r2SCAN with HSE06 band edges run on monoclinic Sc2O3, O self-interstitial finished: (2+/+) thermodynamic transition level above the valence band edge = 0.77 eV, (2+/+) thermodynamic transition level below the conduction band edge = 4.46 eV, (+/0) thermodynamic transition level above the valence band edge = 0.86 eV, (+/0) thermodynamic transition level below the conduction band edge = 4.37 eV, (0/2−) thermodynamic transition level above the valence band edge = 2.24 eV, (0/2−) thermodynamic transition level below the conduction band edge = 2.99 eV
DD-RSH-CAM run on clinoenstatite (MgSiO3) (P2_1/c), missing O atom, Wyck. 4e, frac. coords [0.39, 0.22, 0.51] (remark: further charges may be stable) finished: (2+/0) thermodynamic transition level above the valence band edge = 5.24 eV, (2+/0) thermodynamic transition level below the conduction band edge = 4.07 eV, (0/−) thermodynamic transition level above the valence band edge = 8.42 eV, (0/−) thermodynamic transition level below the conduction band edge = 0.89 eV, (−/2−) thermodynamic transition level above the valence band edge = 8.63 eV, (−/2−) thermodynamic transition level below the conduction band edge = 0.69 eV
HSE06 run on CaGa2S4 (calcium gallium sulfide) (Fddd), missing Ga atom, Wyckoff site 32h, x = 0.09, y = 0.3, z = 0.25 finished: (3+/+) thermodynamic transition level above the valence band edge = 0.73 eV, (3+/+) thermodynamic transition level below the conduction band edge = 3.22 eV, (+/−) thermodynamic transition level above the valence band edge = 1.74 eV, (+/−) thermodynamic transition level below the conduction band edge = 2.21 eV, (−/3−) thermodynamic transition level above the valence band edge = 2.10 eV, (−/3−) thermodynamic transition level below the conduction band edge = 1.85 eV
HSE06 run on Ag6W3O20Te4 (C2/c), W self-interstitial finished: (+/0) thermodynamic transition level above the valence band edge = 2.12 eV, (+/0) thermodynamic transition level below the conduction band edge = 1.77 eV, (0/−) thermodynamic transition level above the valence band edge = 2.67 eV, (0/−) thermodynamic transition level below the conduction band edge = 1.22 eV
HSE06 run on ScAgP2Se6 (P-31c), missing Sc atom (remark: further charges may be stable) finished: (0/−) thermodynamic transition level above the valence band edge = 0.61 eV, (0/−) thermodynamic transition level below the conduction band edge = 1.78 eV, (−/2−) thermodynamic transition level above the valence band edge = 1.10 eV, (−/2−) thermodynamic transition level below the conduction band edge = 1.29 eV, (2−/3−) thermodynamic transition level above the valence band edge = 1.49 eV, (2−/3−) thermodynamic transition level below the conduction band edge = 0.89 eV
DD-RSH-CAM run on In2TeSe2 (I4_1md), missing Se atom finished: (2+/0) thermodynamic transition level above the valence band edge = 0.80 eV, (2+/0) thermodynamic transition level below the conduction band edge = 1.91 eV, (0/−) thermodynamic transition level above the valence band edge = 2.29 eV, (0/−) thermodynamic transition level below the conduction band edge = 0.42 eV, (−/2−) thermodynamic transition level above the valence band edge = 2.35 eV, (−/2−) thermodynamic transition level below the conduction band edge = 0.36 eV
DD-RSH-CAM run on Ag2CdGeTe2Se2 (C2), Te vacancy (remark: further charges may be stable) finished: (2+/0) thermodynamic transition level above the valence band edge = 0.15 eV, (2+/0) thermodynamic transition level below the conduction band edge = 0.86 eV
HSE06 run on 1T-HfSe2, missing Se atom (remark: further charges may be stable) finished: (2+/+) thermodynamic transition level above the valence band edge = 1.12 eV, (2+/+) thermodynamic transition level below the conduction band edge = 0.05 eV, (+/0) thermodynamic transition level above the valence band edge = 1.16 eV, (+/0) thermodynamic transition level below the conduction band edge = 0.01 eV
r2SCAN+rVV10 with HSE06 band edges run on Ba2CaAl2P4 (barium calcium aluminum phosphide) (C2/m), La-for-Ba substitution finished: (+/0) thermodynamic transition level above the valence band edge = 1.00 eV, (+/0) thermodynamic transition level below the conduction band edge = 0.02 eV
r2SCAN+rVV10 with HSE06 band edges run on AgCu2NbSe4 (P-42m), Ag vacancy finished: (0/−) thermodynamic transition level above the valence band edge = 0.22 eV, (0/−) thermodynamic transition level below the conduction band edge = 1.80 eV
HSE06 run on SrCa2BiN (P4/mmm), Li on Sr's site finished: (0/−) thermodynamic transition level above the valence band edge = 0.00 eV, (0/−) thermodynamic transition level below the conduction band edge = 0.83 eV
HSE06 run on Rb2Mg5As4 (Cmcm), Se on As's site, site 8f at 0 0.27 0.1 finished: (+/0) thermodynamic transition level above the valence band edge = 2.09 eV, (+/0) thermodynamic transition level below the conduction band edge = 0.02 eV
r2SCAN with HSE06 band edges run on Na2PdO2 (Immm), interstitial H finished: (+/0) thermodynamic transition level above the valence band edge = 1.67 eV, (+/0) thermodynamic transition level below the conduction band edge = 1.44 eV, (0/−) thermodynamic transition level above the valence band edge = 2.03 eV, (0/−) thermodynamic transition level below the conduction band edge = 1.08 eV
HSE06 run on brannerite-type MgV2O6 (C2/m), V vacancy finished: (−/2−) thermodynamic transition level above the valence band edge = 3.08 eV, (−/2−) thermodynamic transition level below the conduction band edge = 1.08 eV
r2SCAN with HSE06 band edges run on SnBe2GeP4 (I-4), Mn-for-Sn substitution finished: (+/0) thermodynamic transition level above the valence band edge = 0.05 eV, (+/0) thermodynamic transition level below the conduction band edge = 1.58 eV, (0/−) thermodynamic transition level above the valence band edge = 0.56 eV, (0/−) thermodynamic transition level below the conduction band edge = 1.07 eV, (−/2−) thermodynamic transition level above the valence band edge = 1.11 eV, (−/2−) thermodynamic transition level below the conduction band edge = 0.52 eV
PBE0 run on c-In2O3, Mg-for-In substitution neighboring a Mg-for-In substitution (remark: the host may rearrange around Mg_In–Mg_In(+1)) finished: (+/0) thermodynamic transition level above the valence band edge = 0.84 eV
r2SCAN with HSE06 band edges run on Ca6K2Si4O15 (P2/c), missing Si atom, 4g (0.22, 0.21, 0.24) finished: (+/0) thermodynamic transition level above the valence band edge = 1.78 eV, (+/0) thermodynamic transition level below the conduction band edge = 4.88 eV, (0/−) thermodynamic transition level above the valence band edge = 2.86 eV, (0/−) thermodynamic transition level below the conduction band edge = 3.80 eV, (−/2−) thermodynamic transition level above the valence band edge = 2.87 eV, (−/2−) thermodynamic transition level below the conduction band edge = 3.79 eV
r2SCAN with HSE06 band edges run on M-NbYO4, missing O atom, crystallographic site 8f, atomic coordinates (0.25, 0.47, 0.2) finished: (2+/+) thermodynamic transition level above the valence band edge = 3.28 eV, (2+/+) thermodynamic transition level below the conduction band edge = 1.96 eV, (+/0) thermodynamic transition level above the valence band edge = 3.85 eV, (+/0) thermodynamic transition level below the conduction band edge = 1.39 eV, (0/−) thermodynamic transition level above the valence band edge = 4.66 eV, (0/−) thermodynamic transition level below the conduction band edge = 0.58 eV
HSE06 run on 2H-WSe2 (P63/mmc), vacancy of W next to a vacancy of W (remark: v_W–v_W(-3) may not be converged) finished: (2−/3−) thermodynamic transition level above the valence band edge = 1.37 eV, (2−/3−) thermodynamic transition level below the conduction band edge = 0.08 eV
HSE06 run on ordered In0.875Al0.125As (F-43m), Si-for-Al substitution finished: (+/0) thermodynamic transition level above the valence band edge = 0.69 eV, (+/0) thermodynamic transition level below the conduction band edge = 0.00 eV
DD-RSH-CAM run on scheelite-type ZrSiO4, Al-for-Zr substitution finished: (+/0) thermodynamic transition level above the valence band edge = 1.64 eV, (+/0) thermodynamic transition level below the conduction band edge = 5.67 eV, (0/−) thermodynamic transition level above the valence band edge = 2.02 eV, (0/−) thermodynamic transition level below the conduction band edge = 5.29 eV
HSE06 run on BaGe4O9 (P321), Sb on Ge's site, site 6g at 0.15 0.66 0.59 (remark: The perfect crystal gains by a distortion that a defect or a carrier set off in another calculation, so it is probably unstable at 0 K, and these numbers are for the undistorted form) finished: (+/−) thermodynamic transition level above the valence band edge = 3.85 eV, (+/−) thermodynamic transition level below the conduction band edge = 1.41 eV
r2SCAN+rVV10 with HSE06 band edges run on GeAsSe (Pnna), N-for-Se substitution finished: (+/0) thermodynamic transition level above the valence band edge = 0.37 eV, (+/0) thermodynamic transition level below the conduction band edge = 1.89 eV, (0/−) thermodynamic transition level above the valence band edge = 0.76 eV, (0/−) thermodynamic transition level below the conduction band edge = 1.50 eV
PBE0 run on baddeleyite (ZrO2), Si-for-Zr substitution neighboring a La-for-Zr substitution (remark: the host may rearrange around La_Zr–Si_Zr(+1); the host may rearrange around La_Zr–Si_Zr(+2)) finished: (2+/+) thermodynamic transition level above the valence band edge = 0.70 eV